{"compound": "LN-type zinc tin trioxide", "system": "+1.5% uniaxial strain along [0001]", "measured": "unstrained ZnSnO3 (R3c): band gap = 3.4 eV", "method": "HSE", "computed bandgap [eV]": 3.05}
{"compound": "Pb4CdS3Se2", "space_group": "R3m", "method": "HSE", "computed bandgap [eV]": 0.97}
{"compound": "LaPbSOCl", "space_group": "Pm", "method": "HSE", "computed bandgap [eV]": 3.23}
{"compound": "CsLiZrF6", "space_group": "P312", "method": "SCAN+rVV10", "computed bandgap [eV]": 7.56}
{"compound": "KBrF2", "space_group": "C2/m", "method": "HSE", "computed bandgap [eV]": 4.40}
{"compound": "In3Al3GaSbAs6", "space_group": "Cm", "method": "GW (G0W0 from r2SCAN)", "computed bandgap [eV]": 1.14}
{"compound": "CuAl3As2Se2", "space_group": "P-4m2", "system": "on the lattice of CuAl3As2Te2", "method": "DFT-LDA", "computed bandgap [eV]": 0.38}
{"compound": "ordered In0.75Ga0.25P0.5Sb0.5", "space_group": "C2", "method": "GW (G0W0 from r2SCAN)", "computed bandgap [eV]": 0.83}
{"compound": "1T-vanadium(IV) selenide", "system": "-2% uniaxial strain along [0001]", "method": "HSE12s", "computed bandgap [eV]": 0.00}
{"compound": "chalcopyrite zinc silicon nitride", "method": "GW (G0W0 from r2SCAN)", "computed bandgap [eV]": 4.81}
{"compound": "strontium monoxide", "space_group": "P4_2/mnm", "measured": "SrO (Fm-3m): band gap = 5.8 eV", "method": "HSE", "computed bandgap [eV]": 3.63}
{"compound": "Mn3Co4Ru2Bi3", "space_group": "Imm2", "method": "HSE12s", "computed bandgap [eV]": 0.00}